Simulation summary

Calculations on Sr₂AgPdNi₄Au₄ (C2, No. 5) with MACE-MPA-0 (machine-learned potential) yield a shear modulus (VRH average) of 33.67 GPa, an aggregate Young's modulus Y (VRH) of 89.33 GPa, a highest phonon frequency at q = 0 for the cell used in the calculation of 211.8 cm-1, an excess enthalpy over a mechanical mixture of P-6m2 Sr₂AgPdAu₈ and P-6m2 Sr₂AgPdNi₈ of 5.577 meV per atom, a Poisson's ratio ν_H in the Hill approximation of 0.327 and a polycrystalline P-wave velocity of 3.549 km s⁻¹. With PET-OMat-S (machine-learned potential), we obtain for Ti₅Ru₄Pd (P4/mmm, No. 123) a shear modulus (VRH average) of 78.51 GPa, an aggregate Young's modulus Y (VRH) of 207.0 GPa, a second-order elastic constant C11 of 329.5 GPa, a second-order elastic constant C12 of 112.5 GPa, a second-order elastic constant C13 of 146.0 GPa and a second-order elastic constant C33 of 246.9 GPa. Calculations on BaPb₃Ti₂Nb₂O₁₂ (I4mm, No. 107) with MACE-MPA-0 (machine-learned potential) yield a shear modulus (VRH average) of 51.99 GPa, an aggregate Young's modulus Y (VRH) of 131.7 GPa, a highest phonon frequency at q = 0 for the cell used in the calculation of 604.8 cm-1, an excess enthalpy over a mechanical mixture of P4/mmm Pb₂TiNbO₆ and P4/mmm Ba₂TiNbO₆ of -11.35 meV per atom, a Poisson's ratio ν_H in the Hill approximation of 0.267 and a polycrystalline P-wave velocity of 4.678 km s⁻¹. Calculations on kappa-phase Zr₉Mo₄O₃ with CHGNet 0.3.0 (machine-learned potential) yield a shear modulus (VRH average) of 15.47 GPa, an aggregate Young's modulus Y (VRH) of 44.31 GPa, a second-order elastic constant C11 of 124.2 GPa, a second-order elastic constant C12 of 96.95 GPa, a second-order elastic constant C13 of 97.49 GPa and a second-order elastic constant C33 of 148.2 GPa. With PET-OMat-S (machine-learned potential), we obtain for HfZrN₂ (P6₃/mmc, No. 194) a shear modulus (VRH average) of 159.1 GPa, an aggregate Young's modulus Y (VRH) of 389.9 GPa, a second-order elastic constant C11 of 452.4 GPa, a second-order elastic constant C12 of 136.5 GPa, a second-order elastic constant C13 of 129.0 GPa and a second-order elastic constant C33 of 436.4 GPa. With MACE-MPA-0 (machine-learned potential), we obtain for Ti₃Ir₂CoInGaAl (Pm, No. 6) a shear modulus (VRH average) of 60.73 GPa, an aggregate Young's modulus Y (VRH) of 160.3 GPa, a highest phonon frequency at q = 0 for the cell used in the calculation of 315.6 cm-1, an excess enthalpy over a mechanical mixture of Amm2 Ti₃Ir₂CoGa₂Al and Amm2 Ti₃Ir₂CoIn₂Al of 0.869 meV per atom, a Poisson's ratio ν_H in the Hill approximation of 0.320 and a polycrystalline P-wave velocity of 4.896 km s⁻¹. With SevenNet-l3i5 (machine-learned potential), we obtain for Ir₄P₅N₃ (P1, No. 1) a shear modulus (VRH average) of 51.70 GPa, an aggregate Young's modulus Y (VRH) of 138.9 GPa, a highest phonon frequency at q = 0 for the cell used in the calculation of 558.8 cm-1, an excess enthalpy over a mechanical mixture of P21/c IrN₂ and P21/c IrP₂ of 131.1 meV per atom, a Poisson's ratio ν_H in the Hill approximation of 0.343 and a polycrystalline P-wave velocity of 4.644 km s⁻¹. Calculations on GaAl₃AsSb₃ (P3m1, No. 156) with GGA-PBEsol yield a shear modulus (VRH average) of 28.07 GPa, an aggregate Young's modulus Y (VRH) of 72.04 GPa, a second-order elastic constant C11 of 94.45 GPa, a second-order elastic constant C12 of 39.84 GPa, a second-order elastic constant C13 of 28.24 GPa and a second-order elastic constant C33 of 117.4 GPa. With EAM (force field), we obtain for Ta₃Au₂ (I4/mmm, No. 139) (remark: doubtful: it relaxed to a cell whose proportions differ from the given one's by over 8%) a shear modulus (VRH average) of 43.40 GPa, an aggregate Young's modulus Y (VRH) of 119.3 GPa, a second-order elastic constant C11 of 193.6 GPa, a second-order elastic constant C12 of 138.3 GPa, a second-order elastic constant C13 of 144.7 GPa and a second-order elastic constant C33 of 185.1 GPa. Calculations on Ca₆Si₂NF (Fm-3m, No. 225) with DFT-LDA yield a shear modulus (VRH average) of 49.37 GPa, an aggregate Young's modulus Y (VRH) of 116.7 GPa, a second-order elastic constant C11 of 131.9 GPa, a second-order elastic constant C12 of 25.53 GPa, a second-order elastic constant C44 of 46.99 GPa and a highest phonon frequency at q = 0 for the cell used in the calculation of 486.0 cm-1. With PET-OMat-S (machine-learned potential), we obtain for RhNi₄ (I4/m, No. 87) a shear modulus (VRH average) of 93.20 GPa, an aggregate Young's modulus Y (VRH) of 242.7 GPa, a second-order elastic constant C11 of 305.0 GPa, a second-order elastic constant C12 of 141.2 GPa, a second-order elastic constant C13 of 167.2 GPa and a second-order elastic constant C33 of 279.9 GPa. With HSE, we obtain for ZnCdMnNbO6 (P1) a shear modulus (VRH average) of 70.15 GPa, an aggregate Young's modulus Y (VRH) of 181.2 GPa, a maximum local spin moment of 3.450 μ_B, an excess enthalpy over a mechanical mixture of P1 Zn₂MnNbO₆ and P1 Cd₂MnNbO₆ of 13.45 meV per atom, a Poisson's ratio ν_H in the Hill approximation of 0.291 and a polycrystalline P-wave velocity of 6.205 km s⁻¹.